Relaxed structures from a DFT study of one He atom in amorphous SnO2

They can include metastable forms, forms that only their symmetry keeps from distorting, and reference structures, such as a clean host or a free molecule. Many lattices were held, and may come from another functional. Learned potentials proposed many of the starting structures, and made any amorphous part.

A cell of the film with one added He (1 He, 70 O and 35 Sn atoms), relaxed in r2SCAN+rVV10:
106
Lattice="10.684 0.0784 0.0912 0.0793 10.8844 -0.5332 0.0901 -0.5462 10.9422" pbc="T T T"
O 9.544 10.205 -0.399
O 0.198 1.688 0.079
O 7.993 8.517 0.152
Sn 3.497 9.879 0.16
O 9.46 3.854 0.386
Sn 7.328 6.731 0.421
O 1.593 10.464 0.387
Sn 4.938 5.118 0.564
O 2.037 3.087 0.829
O 3.864 0.984 1.039
Sn 0.082 6.751 1.214
O 6.848 0.107 1.279
O 3.328 5.921 1.425
O 8.902 6.043 1.44
Sn 8.704 9.864 1.458
O 7.4 2.968 1.647
Sn 5.697 1.813 1.822
O 4.557 3.537 1.835
O 1.693 7.963 1.771
O 4.324 9.076 1.822
Sn 1.078 1.449 1.975
O 6.208 5.935 1.953
O 0.455 5.063 2.297
O 9.956 8.473 2.337
Sn 2.399 4.402 2.435
Sn 9.104 4.191 2.534
O 7.141 8.332 2.563
O 10.235 0.188 2.742
Sn 3.384 7.475 2.78
Sn 0.854 9.458 3.048
O 10.3 2.627 3.07
Sn 5.984 9.791 3.181
O 2.063 0.215 3.366
O 5.032 0.732 3.434
O 2.272 2.707 3.433
O 7.831 -0.053 3.638
Sn 6.724 6.659 3.78
O 8.576 5.646 3.906
O 2.604 5.856 3.888
O 8.01 2.958 4.086
O 4.948 7.912 4.087
O 2.454 8.685 4.112
Sn 9.204 1.273 4.325
Sn 3.275 1.37 4.548
He 3.924 4.1 4.477
O 5.862 5.13 4.67
O 10.568 10.293 4.707
O 0.238 7.41 5.249
O 6.283 10.044 5.16
O 0.13 4.723 5.329
O 7.639 7.588 5.311
O 4.861 2.342 5.453
Sn 6.71 3.594 5.526
Sn 9.256 6.26 5.736
Sn 3.679 8.751 5.738
Sn 1.731 5.995 5.771
O 3.791 -0.057 5.996
O 1.836 1.672 6.059
O 9.846 2.002 6.098
O 7.324 1.752 6.348
O 2.484 4.129 6.517
O 3.195 7.02 6.51
Sn 10.633 9.251 6.492
Sn 0.605 3.251 6.605
O 8.195 4.732 6.574
O 1.996 9.572 6.613
Sn 5.555 0.861 6.706
O 8.828 10.226 6.667
Sn 7.164 8.928 6.758
O 9.153 7.631 7.242
O 5.087 8.658 7.174
O 5.703 3.914 7.395
O 0.749 5.85 7.617
Sn 2.246 0.599 7.696
Sn 8.883 1.331 7.816
O 6.338 6.543 7.89
Sn 3.808 3.768 8.002
O 4.142 1.615 8.057
O 6.394 -0.067 8.214
O 0.205 0.354 8.226
O 10.365 3.096 8.443
Sn 7.276 4.877 8.38
O 0.331 8.664 8.396
O 7.856 2.94 8.659
O 3.535 5.635 8.741
Sn 4.818 7.344 8.834
O 7.56 8.805 8.75
O 2.15 2.536 8.965
Sn 1.682 6.394 9.244
Sn 9.264 7.873 9.328
O 2.623 -0.028 9.611
O 8.538 5.95 9.555
Sn 0.606 10.28 9.581
Sn 6.806 10.408 9.64
O 2.989 7.881 9.746
O 8.429 0.743 9.792
O 5.165 9.189 9.876
O 4.253 3.492 10.019
Sn 0.591 3.04 10.214
Sn 3.64 1.63 10.353
O 0.175 7.178 10.393
O 6.82 4.291 10.52
O 5.877 1.416 10.622
Sn 7.84 2.506 10.61
O 1.221 4.916 10.588
O 5.468 6.431 10.626

A cell of the film with one added He (1 He, 70 O and 35 Sn atoms), relaxed in r2SCAN+rVV10:
106
Lattice="10.684 0.0784 0.0912 0.0793 10.8844 -0.5332 0.0901 -0.5462 10.9422" pbc="T T T"
O 9.539 10.188 -0.394
O 0.23 1.655 0.078
O 7.99 8.504 0.169
Sn 3.495 9.836 0.158
Sn 7.353 6.71 0.449
O 1.594 10.413 0.391
O 9.471 3.789 0.488
Sn 4.944 5.117 0.562
O 2.038 3.087 0.835
O 3.788 0.971 1.021
Sn 0.11 6.744 1.217
O 6.777 0.039 1.292
O 3.326 5.918 1.41
O 8.939 6.018 1.454
Sn 8.701 9.858 1.479
O 7.335 2.847 1.709
Sn 5.608 1.755 1.787
O 4.537 3.541 1.834
O 1.708 7.941 1.791
O 4.342 9.012 1.792
Sn 1.132 1.415 1.962
O 6.191 5.977 1.972
O 0.518 5.08 2.345
O 9.968 8.46 2.335
Sn 2.481 4.37 2.449
Sn 9.24 4.226 2.632
O 7.184 8.357 2.607
O 10.253 0.166 2.732
Sn 3.409 7.447 2.786
O 10.411 2.599 3.078
Sn 0.86 9.438 3.053
Sn 5.974 9.787 3.171
O 2.05 0.199 3.393
O 4.898 0.635 3.381
O 2.338 2.694 3.446
O 7.852 0.005 3.633
Sn 6.733 6.666 3.806
He 6.555 1.899 3.896
O 8.616 5.738 3.925
O 2.73 5.789 3.924
O 4.966 7.919 4.096
O 2.47 8.659 4.113
O 8.268 3.12 4.182
Sn 9.293 1.276 4.332
Sn 3.264 1.358 4.58
O 5.852 5.083 4.62
O 10.567 10.277 4.71
O 6.283 10.084 5.146
O 0.136 4.705 5.321
O 0.268 7.396 5.259
O 4.836 2.363 5.438
O 7.614 7.577 5.369
Sn 6.776 3.643 5.548
Sn 3.675 8.746 5.748
Sn 1.76 5.962 5.756
Sn 9.28 6.27 5.77
O 3.785 -0.058 6.04
O 1.817 1.673 6.076
O 9.868 1.979 6.147
O 7.327 1.789 6.327
O 2.505 4.108 6.496
O 3.177 7.024 6.537
Sn 10.631 9.239 6.505
O 8.222 4.746 6.627
O 1.981 9.564 6.601
Sn 5.554 0.902 6.702
Sn 0.601 3.271 6.653
Sn 7.148 8.97 6.747
O 8.826 10.232 6.674
O 5.095 8.641 7.167
O 9.192 7.642 7.256
O 5.729 3.887 7.404
O 0.748 5.772 7.606
Sn 2.228 0.587 7.692
Sn 8.887 1.328 7.853
O 6.329 6.492 7.899
Sn 3.823 3.762 7.988
O 4.136 1.624 8.061
O 6.395 -0.051 8.205
O 0.191 0.329 8.245
Sn 7.278 4.846 8.431
O 0.356 8.633 8.407
O 10.348 3.082 8.487
O 7.847 2.906 8.727
O 3.523 5.615 8.737
O 7.546 8.786 8.739
Sn 4.816 7.317 8.826
O 2.138 2.532 8.971
Sn 1.666 6.374 9.23
Sn 9.257 7.87 9.343
O 2.621 -0.049 9.592
O 8.548 5.937 9.575
Sn 0.616 10.246 9.588
Sn 6.788 10.381 9.641
O 2.987 7.846 9.744
O 8.411 0.714 9.831
O 5.145 9.169 9.855
O 4.27 3.487 10.011
Sn 3.633 1.621 10.313
Sn 0.589 3.019 10.252
O 0.179 7.168 10.395
O 5.826 1.369 10.607
O 6.85 4.259 10.584
O 1.2 4.906 10.596
O 5.496 6.4 10.605
Sn 7.847 2.463 10.698

A cell of the film with one added He (1 He, 70 O and 35 Sn atoms), relaxed in r2SCAN+rVV10:
106
Lattice="11.0548 -0.0293 0.2936 -0.033 10.9348 0.0089 0.2999 0.0115 10.9934" pbc="T T T"
O 2.611 1.469 0.221
Sn 11.035 5.656 0.33
O 4.921 3.186 0.363
O 1.969 9.102 0.444
O 10.329 10.579 0.366
Sn 2.801 3.563 0.535
He 6.771 9.596 0.711
O 0.794 4.023 0.917
Sn 2.892 7.267 0.872
O 7.833 2.963 0.967
O 5.965 6.236 0.977
Sn 11.019 8.852 1.033
Sn 3.479 10.613 0.982
Sn 6.188 1.769 1.352
O 3.563 5.301 1.374
Sn 9.449 1.763 1.524
O 9.355 5.785 1.505
O 0.663 7.013 1.479
Sn 7.728 7.047 1.581
O 4.299 8.82 1.596
O 9.077 8.597 1.809
O 7.898 0.566 2.023
O 0.141 1.371 2.029
O 4.881 0.591 2.352
Sn 5.388 4.899 2.368
O 2.602 2.989 2.459
O 0.365 9.184 2.781
O 2.475 0.239 2.852
O 5.555 3.012 2.932
Sn 0.678 3.296 2.94
O 9.71 3.323 2.945
O 2.698 7.398 2.905
O 6.701 8.344 2.857
O 7.346 5.437 2.975
Sn 8.135 9.791 3.118
Sn 4.589 8.085 3.485
Sn 0.598 0.084 3.595
Sn 3.8 1.693 3.603
Sn 9.243 5.196 3.601
O 0.291 5.286 3.584
Sn 0.809 7.292 3.571
O 4.949 6.104 3.896
O 9.616 10.635 4.343
O 9.136 7.142 4.374
O 0.592 1.978 4.525
O 4.058 9.738 4.467
O 7.116 10.46 4.659
O 3.302 3.155 4.824
O 4.929 1.18 5.291
O 8.17 2.063 5.32
O 3.416 7.417 5.319
O 0.797 8.018 5.414
O 1.326 10.709 5.535
O 9.358 4.68 5.613
O 6.071 8.058 5.672
Sn 5.523 10.223 5.811
Sn 2.477 9.072 5.925
Sn 8.549 0.239 6.035
O 6.841 5.513 5.96
Sn 4.905 6.319 6.042
Sn 8.031 7.238 6.099
Sn 7.765 3.661 6.319
Sn 0.838 1.532 6.547
Sn 4.287 2.717 6.46
O 3.834 4.712 6.845
O 8.408 9.137 6.762
O 0.768 3.434 7.006
O 6.773 0.318 7.133
O 4.002 9.918 7.067
O 2.784 1.653 7.182
O 6.047 3.334 7.266
O 9.988 0.807 7.361
O 9.794 6.709 7.44
Sn 10.535 4.814 7.508
O 1.182 5.956 7.774
O 4.138 7.025 7.841
O 1.973 8.745 7.936
O 8.937 3.646 7.957
O 7.192 7.079 8.113
Sn 0.274 7.738 8.11
O 1 0.751 8.57
Sn 2.979 5.401 8.561
O 4.788 1.754 8.71
O 10.118 9.226 8.731
Sn 4.003 8.816 8.764
Sn 8.087 8.762 8.814
O 6.029 9.337 8.882
Sn 6.355 0.387 9.134
Sn 2.819 1.328 9.205
Sn 5.761 3.436 9.372
O 4.811 5.154 9.444
Sn 10.228 0.206 9.458
O 7.3 2.161 9.521
O 2.78 3.492 9.485
O 8.223 10.638 9.568
O 7.265 4.777 9.846
O 10.359 4.781 9.786
O 3.624 10.473 9.778
Sn 6.239 6.546 9.909
Sn 8.793 3.511 10.003
O 2.238 6.088 10.349
O 4.519 7.631 10.322
O 11.016 7.513 10.433
O 10.058 2.003 10.489
O 7.851 7.654 10.563
O 5.759 0.43 11.028

A cell of the film with one added He (1 He, 70 O and 35 Sn atoms), relaxed in r2SCAN+rVV10:
106
Lattice="11.0548 -0.0293 0.2936 -0.033 10.9348 0.0089 0.2999 0.0115 10.9934" pbc="T T T"
O 2.595 1.449 0.222
O 4.895 3.14 0.35
Sn 11.004 5.644 0.33
O 1.941 9.089 0.436
O 10.296 10.575 0.361
Sn 2.782 3.543 0.539
O 0.769 4.006 0.906
Sn 2.855 7.249 0.882
O 7.812 2.946 0.964
O 5.95 6.202 0.976
Sn 10.991 8.846 1.024
Sn 3.462 10.589 0.983
Sn 6.169 1.739 1.335
O 3.545 5.279 1.376
Sn 9.428 1.737 1.508
O 9.309 5.767 1.485
O 0.622 7.008 1.472
Sn 7.695 7.048 1.579
O 4.252 8.788 1.608
O 9.058 8.583 1.816
O 7.872 0.545 2.003
O 0.12 1.357 2.021
O 4.849 0.581 2.342
Sn 5.367 4.881 2.378
O 2.573 2.976 2.465
O 6.659 8.355 2.826
O 0.34 9.18 2.773
O 2.453 0.223 2.856
O 5.542 2.99 2.918
Sn 0.643 3.28 2.923
O 9.675 3.297 2.934
O 2.649 7.363 2.921
O 7.317 5.444 2.993
Sn 8.102 9.786 3.105
O 0.24 5.275 3.533
Sn 4.544 8.064 3.493
Sn 0.574 0.076 3.591
Sn 3.781 1.679 3.603
Sn 9.21 5.173 3.591
Sn 0.743 7.287 3.566
O 4.923 6.086 3.906
O 9.592 10.627 4.333
O 9.14 7.124 4.374
O 0.581 1.972 4.519
O 4.041 9.73 4.466
O 7.095 10.443 4.658
O 3.32 3.154 4.82
O 4.91 1.157 5.29
O 8.147 2.046 5.311
He 1.996 5.269 5.261
O 3.429 7.423 5.335
O 0.787 7.999 5.415
O 1.298 10.697 5.533
O 9.35 4.656 5.608
O 6.073 8.041 5.68
Sn 5.507 10.201 5.816
Sn 2.458 9.068 5.919
Sn 8.53 0.225 6.03
O 6.84 5.5 5.971
Sn 4.905 6.307 6.056
Sn 8.031 7.227 6.104
Sn 7.758 3.643 6.318
Sn 0.823 1.522 6.543
Sn 4.285 2.696 6.462
O 8.398 9.126 6.763
O 3.848 4.691 6.871
O 0.757 3.423 7.003
O 6.756 0.308 7.132
O 3.977 9.91 7.067
O 2.769 1.645 7.18
O 6.044 3.309 7.269
O 9.972 0.797 7.353
O 9.784 6.692 7.43
Sn 10.518 4.795 7.518
O 1.165 5.942 7.784
O 4.131 7.007 7.852
O 1.956 8.73 7.933
O 8.922 3.62 7.96
O 7.196 7.061 8.131
Sn 0.257 7.726 8.106
O 0.984 0.736 8.565
Sn 2.963 5.387 8.571
O 4.772 1.738 8.72
O 10.099 9.214 8.731
Sn 3.978 8.804 8.764
Sn 8.063 8.759 8.818
O 6.003 9.322 8.85
Sn 6.332 0.368 9.138
Sn 2.8 1.316 9.204
Sn 10.208 0.198 9.446
Sn 5.743 3.43 9.369
O 7.27 2.146 9.542
O 2.759 3.476 9.488
O 4.785 5.142 9.472
O 8.205 10.633 9.556
O 7.246 4.775 9.836
O 10.334 4.77 9.779
O 3.611 10.463 9.78
Sn 6.208 6.547 9.917
Sn 8.767 3.502 10.006
O 4.485 7.624 10.329
O 2.211 6.075 10.355
O 10.983 7.5 10.427
O 10.04 1.995 10.477
O 7.768 7.721 10.597
O 5.796 0.325 11.052

A cell of the film with one added He (1 He, 70 O and 35 Sn atoms), relaxed in r2SCAN+rVV10:
106
Lattice="11.0548 -0.0293 0.2936 -0.033 10.9348 0.0089 0.2999 0.0115 10.9934" pbc="T T T"
O 2.62 1.473 0.216
O 4.922 3.151 0.35
Sn 11.031 5.668 0.334
O 1.973 9.104 0.44
O 10.348 10.6 0.359
Sn 2.821 3.569 0.525
O 0.799 4.03 0.914
Sn 2.892 7.271 0.876
O 7.879 2.975 0.965
O 5.983 6.221 0.978
Sn 11.028 8.866 1.034
Sn 3.506 10.618 0.985
Sn 6.224 1.758 1.331
O 3.578 5.303 1.373
Sn 9.483 1.765 1.51
O 9.346 5.786 1.498
O 0.651 7.022 1.489
Sn 7.726 7.076 1.581
O 4.301 8.816 1.589
O 9.095 8.611 1.814
O 7.927 0.569 1.998
O 0.164 1.39 2.043
O 4.9 0.613 2.352
O 2.629 3.003 2.445
Sn 5.401 4.901 2.388
O 2.515 0.233 2.83
O 6.7 8.397 2.815
O 0.364 9.199 2.791
O 5.64 3.011 2.885
Sn 0.709 3.316 2.923
O 2.696 7.407 2.906
O 9.728 3.314 3.001
O 7.353 5.478 2.997
Sn 8.155 9.815 3.116
Sn 4.597 8.097 3.47
Sn 0.649 0.091 3.592
Sn 3.821 1.73 3.588
Sn 9.246 5.216 3.598
O 0.293 5.293 3.597
Sn 0.81 7.302 3.581
O 4.959 6.136 3.886
O 9.629 10.734 4.338
O 9.138 7.178 4.365
O 0.945 1.979 4.483
O 4.043 9.713 4.475
O 3.609 3.347 4.716
O 7.114 10.455 4.657
O 4.842 1.141 5.304
O 7.927 2.068 5.327
O 3.376 7.388 5.326
O 0.782 8.013 5.427
He 10.07 2.653 5.54
O 9.293 4.774 5.63
O 1.301 10.678 5.556
O 6.056 8.069 5.669
Sn 5.512 10.211 5.813
Sn 2.472 9.054 5.936
Sn 8.514 0.271 6.032
O 6.8 5.536 5.968
Sn 4.877 6.321 6.037
Sn 8.03 7.242 6.094
Sn 7.73 3.705 6.325
Sn 4.317 2.754 6.436
Sn 0.873 1.52 6.546
O 8.402 9.148 6.755
O 3.814 4.723 6.871
O 0.741 3.435 6.954
O 6.747 0.314 7.137
O 3.985 9.919 7.071
O 2.801 1.719 7.171
O 9.992 0.833 7.327
O 6.035 3.362 7.304
Sn 10.532 4.824 7.538
O 9.798 6.72 7.457
O 1.181 5.956 7.792
O 4.151 7.032 7.85
O 8.932 3.637 7.946
O 1.976 8.737 7.952
O 7.217 7.077 8.125
Sn 0.274 7.744 8.116
O 1.023 0.742 8.545
Sn 2.984 5.417 8.578
O 4.8 1.747 8.737
O 10.126 9.24 8.723
Sn 4.005 8.822 8.771
Sn 8.089 8.777 8.808
O 6.029 9.333 8.866
Sn 6.351 0.38 9.145
Sn 2.835 1.339 9.199
Sn 10.24 0.215 9.444
Sn 5.761 3.446 9.382
O 2.776 3.499 9.485
O 4.807 5.162 9.477
O 8.234 10.657 9.541
O 7.293 2.159 9.557
O 7.272 4.788 9.837
O 10.359 4.785 9.782
O 3.642 10.483 9.783
Sn 6.24 6.561 9.918
Sn 8.794 3.511 9.999
O 4.513 7.635 10.326
O 2.232 6.097 10.361
O 11.003 7.522 10.438
O 10.084 2.012 10.466
O 7.806 7.734 10.591
O 5.835 0.337 11.063

A cell of the film with one added He (1 He, 70 O and 35 Sn atoms), relaxed in r2SCAN+rVV10:
106
Lattice="11.4006 0.1175 -0.2385 0.1139 10.7982 -0.2036 -0.2348 -0.2068 10.6589" pbc="T T T"
O 1.664 6.621 -0.081
O 3.035 10.524 -0.047
O 7.062 0.496 0.102
O 4.082 4.763 0.129
Sn 7.936 7.124 0.233
Sn 2.366 8.471 0.201
O 0.213 4.193 0.439
Sn 10.571 9.778 0.507
Sn 2.151 4.838 0.618
O 9.716 6.09 0.895
Sn 5.741 4.19 1.054
O 7.409 3.143 1.177
O 6.677 5.95 1.206
O 9.627 2.239 1.256
Sn 0.233 2.339 1.35
Sn 3.667 1.193 1.407
O 6.818 8.384 1.439
O 2.222 2.741 1.467
Sn 7.224 10.344 1.56
O 1.002 8.767 1.814
O 0.157 0.405 1.933
O 9.211 9.88 1.949
O 3.483 7.624 2.022
O 5.298 10.678 2.069
O 4.883 2.642 2.155
O 1.377 5.542 2.454
Sn 5.454 7.092 2.523
O 4.815 5.139 2.693
O 11.264 3.557 2.835
Sn 10.753 5.531 2.776
He 8.799 7.49 2.757
Sn 8.488 2.844 2.854
O 2.889 0.247 3.051
O 7.511 0.888 3.239
Sn 1.855 7.33 3.174
O 8.958 4.818 3.407
Sn 1.109 10.56 3.383
O 11.137 7.39 3.48
Sn 4.907 3.503 4.001
O 6.948 6.693 4.04
O 5.17 8.514 3.957
Sn 4.679 10.49 4.022
O 9.785 1.857 4.082
O 6.958 3.401 4.067
O 1.91 9.003 4.282
O 10.876 10.198 4.353
Sn 8.853 0.111 4.496
O 1.151 1.458 4.659
O 4.597 1.64 4.819
O 8.524 8.976 4.777
Sn 11.206 3.15 4.88
O 2.928 6.832 4.87
O 3.104 3.705 5.008
O 0.171 5.03 5.164
Sn 7.622 4.994 5.152
Sn 10.494 8.403 5.175
O 5.37 4.959 5.321
Sn 6.606 8.075 5.498
O 6.117 10.112 5.532
O 3.366 10.488 5.684
Sn 2.789 1.795 5.848
O 9.413 3.763 5.827
Sn 3.58 5.378 6.104
Sn 2.698 8.524 6.114
O 8.127 0.885 6.208
O 9.753 6.852 6.237
O 0.789 7.864 6.427
O 1.249 2.935 6.629
O 7.24 6.402 6.626
O 4.7 7.668 6.624
O 7.158 3.83 6.941
Sn 0.234 5.888 7.074
O 10.136 9.417 7.206
Sn 8.7 2.588 7.304
O 10.459 1.575 7.437
O 2.175 5.816 7.404
O 7.428 8.803 7.439
Sn 6.775 -0.065 7.469
O 3.769 1.871 7.647
O 4.548 4.921 7.856
O 10.982 4.376 7.977
Sn 9.139 7.82 8.048
O 1.44 0.545 8.078
O 2.891 9.002 8.082
Sn 6.539 5.216 8.234
O 5.248 10.155 8.384
Sn 11.129 10.726 8.399
O 7.315 1.52 8.486
Sn 0.64 2.559 8.489
O 10.768 6.773 8.641
Sn 4.778 8.16 8.599
Sn 3.257 0.175 8.91
Sn 4.036 3.37 9.063
O 8.335 5.882 9.095
O 9.026 3.25 9.305
O 6.235 6.97 9.268
O 2.071 3.605 9.364
O 5.996 3.764 9.645
Sn 10.111 5.091 9.694
O 9.455 0.083 9.932
O 0.356 9.164 9.96
O 0.217 1.453 10.112
O 8.905 8.324 10.089
O 4.034 1.617 10.187
O 3.98 7.836 10.312
Sn 8.128 1.726 10.358

A cell of the film with one added He (1 He, 70 O and 35 Sn atoms), relaxed in r2SCAN+rVV10:
106
Lattice="11.4006 0.1175 -0.2385 0.1139 10.7982 -0.2036 -0.2348 -0.2068 10.6589" pbc="T T T"
O 1.671 6.627 -0.074
O 3.038 10.528 -0.057
O 7.068 0.49 0.106
O 4.076 4.769 0.126
Sn 2.373 8.477 0.204
Sn 7.955 7.132 0.263
O 0.209 4.198 0.444
Sn 10.572 9.771 0.516
Sn 2.145 4.843 0.624
O 9.713 6.101 0.918
Sn 5.74 4.189 1.039
O 7.408 3.146 1.178
O 6.664 5.953 1.186
O 9.622 2.238 1.262
Sn 3.665 1.19 1.404
Sn 0.228 2.34 1.353
O 2.219 2.743 1.476
O 6.84 8.38 1.471
Sn 7.23 10.342 1.567
O 1 8.766 1.818
O 0.148 0.404 1.933
O 3.485 7.627 2.025
O 9.213 9.859 1.964
O 4.883 2.647 2.138
O 5.3 10.673 2.065
O 1.362 5.549 2.459
Sn 5.46 7.09 2.52
O 4.815 5.14 2.686
O 11.252 3.57 2.828
Sn 10.732 5.543 2.783
Sn 8.476 2.837 2.861
O 2.877 0.195 3.015
O 7.509 0.884 3.245
Sn 1.851 7.331 3.171
O 8.941 4.812 3.412
Sn 1.1 10.551 3.379
O 11.096 7.406 3.465
Sn 4.896 3.511 3.985
O 6.982 6.705 4.013
O 5.169 8.504 3.962
Sn 4.66 10.472 4.01
O 9.793 1.846 4.062
O 6.95 3.383 4.09
O 1.897 8.996 4.287
O 10.881 10.197 4.371
Sn 8.861 0.108 4.494
O 1.155 1.469 4.623
O 4.519 1.633 4.729
O 8.523 8.973 4.771
Sn 11.202 3.153 4.863
O 2.924 6.833 4.867
O 3.111 3.72 5.022
Sn 7.62 5.004 5.148
O 0.164 5.039 5.156
Sn 10.485 8.394 5.176
O 5.382 4.958 5.313
Sn 6.618 8.083 5.483
O 6.117 10.121 5.534
O 3.357 10.487 5.679
Sn 2.771 1.799 5.833
O 9.428 3.74 5.81
Sn 3.595 5.395 6.106
Sn 2.691 8.522 6.118
O 8.153 0.877 6.214
O 9.749 6.845 6.249
O 0.784 7.854 6.426
He 5.882 2.072 6.537
O 1.23 2.926 6.617
O 7.224 6.423 6.614
O 4.689 7.662 6.625
O 7.231 3.893 6.969
Sn 0.236 5.88 7.073
O 10.139 9.412 7.215
Sn 8.724 2.593 7.311
Sn 6.921 10.719 7.272
O 2.178 5.807 7.403
O 7.439 8.797 7.447
O 10.464 1.567 7.452
O 3.721 1.884 7.646
O 4.56 4.918 7.849
O 10.975 4.368 7.973
O 1.433 0.538 8.079
Sn 9.149 7.818 8.06
O 2.891 9.006 8.083
Sn 6.542 5.242 8.248
O 5.253 10.166 8.371
Sn 11.133 10.721 8.41
O 7.338 1.517 8.489
Sn 0.643 2.554 8.486
O 10.777 6.765 8.649
Sn 4.783 8.172 8.597
Sn 3.256 0.18 8.902
Sn 4.023 3.38 9.061
O 8.339 5.896 9.112
O 9.032 3.254 9.318
O 6.243 6.991 9.275
O 2.061 3.615 9.365
O 5.992 3.764 9.637
Sn 10.11 5.087 9.695
O 9.46 0.08 9.942
O 0.359 9.158 9.966
O 0.223 1.456 10.118
O 8.916 8.325 10.1
O 4.029 1.624 10.181
O 3.988 7.845 10.312
Sn 8.133 1.723 10.363

A cell of the film with one added He (1 He, 70 O and 35 Sn atoms), relaxed in r2SCAN+rVV10:
106
Lattice="11.4006 0.1175 -0.2385 0.1139 10.7982 -0.2036 -0.2348 -0.2068 10.6589" pbc="T T T"
O 1.364 6.433 -0.069
O 3.128 10.4 -0.063
He 5.431 9.475 0.028
O 7.08 0.443 0.149
Sn 2.257 8.387 0.081
O 4.057 4.726 0.179
Sn 8.017 7.129 0.279
Sn 10.568 9.775 0.449
O 0.157 4.142 0.451
Sn 2.141 4.684 0.688
O 9.849 6.269 0.994
Sn 5.749 4.183 1.083
O 7.405 3.122 1.205
O 6.711 5.941 1.192
O 9.583 2.097 1.298
Sn 0.16 2.297 1.332
Sn 3.686 1.153 1.399
O 2.175 2.668 1.476
O 6.89 8.354 1.522
Sn 7.294 10.321 1.625
O 0.995 8.649 1.689
O 0.201 0.35 1.914
O 3.523 7.583 1.921
O 9.258 9.798 1.92
O 5.344 10.685 2.108
O 4.847 2.649 2.181
O 1.427 5.493 2.488
Sn 5.5 7.074 2.543
O 4.861 5.135 2.722
O 11.229 3.524 2.838
Sn 10.784 5.522 2.833
Sn 8.494 2.838 2.871
O 2.891 0.251 3.038
Sn 1.894 7.332 3.099
O 7.559 0.872 3.282
O 8.97 4.811 3.421
O 11.155 7.403 3.447
Sn 1.109 10.623 3.418
Sn 4.935 3.504 4.044
O 5.161 8.499 3.956
Sn 4.665 10.5 4.025
O 6.984 3.393 4.118
O 7.025 6.709 4.061
O 9.773 1.882 4.152
O 1.911 9.012 4.191
O 10.876 10.232 4.359
Sn 8.852 0.154 4.614
O 1.165 1.504 4.692
O 8.502 9 4.735
O 4.578 1.648 4.844
O 2.923 6.846 4.83
Sn 11.184 3.155 4.923
O 3.15 3.744 5.084
O 0.176 5.027 5.127
Sn 10.469 8.406 5.104
Sn 7.67 5.009 5.197
O 5.421 5.009 5.318
Sn 6.607 8.09 5.491
O 6.085 10.125 5.52
O 3.325 10.495 5.653
Sn 2.781 1.844 5.902
O 9.424 3.804 5.911
Sn 3.654 5.453 6.127
O 9.745 6.835 6.144
Sn 2.667 8.537 6.053
O 8.07 0.913 6.277
O 0.769 7.894 6.346
O 4.69 7.619 6.586
O 1.214 2.994 6.678
O 7.297 6.442 6.697
O 7.14 3.868 6.975
Sn 0.252 5.933 7.003
O 10.077 9.442 7.111
O 10.458 1.613 7.373
Sn 8.646 2.595 7.367
O 2.191 5.882 7.371
O 7.378 8.844 7.396
Sn 6.66 -0.042 7.488
O 3.801 1.865 7.662
O 4.595 4.953 7.892
Sn 9.051 7.813 7.949
O 1.427 0.579 8.046
O 2.853 9.005 8.013
O 11.02 4.561 8.103
Sn 6.617 5.231 8.328
Sn 11.102 10.734 8.308
O 5.177 10.08 8.394
O 7.128 1.536 8.509
Sn 0.534 2.644 8.538
O 10.844 7.053 8.471
Sn 4.702 8.074 8.56
Sn 3.21 0.16 8.902
Sn 4.04 3.382 9.069
O 8.486 5.884 9.18
O 9.025 3.109 9.289
O 6.267 7.02 9.298
O 2.069 3.574 9.386
O 5.988 3.777 9.691
Sn 10.555 5.599 9.841
O 9.45 0.064 9.868
O 0.37 9.202 9.898
O 3.641 7.371 10.004
O 8.945 8.311 10.037
O 0.214 1.424 10.097
O 4.006 1.596 10.19
Sn 8.097 1.693 10.344
